We ran r2SCAN with HSE06 band edges on a vacant S site in zinc-blende BeS and found that its emission width at 300 K (hole capture at charge +1) is 0.58 eV.